Simulation summary

When Mo2NbW (space group Cmm2) (+1.5% axial strain in the [100] direction) is calculated with PBE, the unit-cell parameter a is 3.240 Å, the unit cell dimension b is 4.512 Å, the length of lattice vector c is 9.027 Å, the ρ is 11.79 g/cm³, the avg. NN distance rNN is 2.741 Å and the d_min(Nb–first shell) is 2.778 Å. We ran GLLB-SC on AlAs5Ga2In2 (space group Cm) ([001] axis strained by +1.5%, remaining dimensions unchanged) and found that its computed minimum direct band gap is 0.579 eV.